DFT results

crystal  system  theory  ionization potential (IP) [eV]  experimental value
(001) NaCl-type TlI surface  7.1 Å thick layer  HSE  5.90  TlI (Cmcm): ionisation energy 5.6 eV (p-type)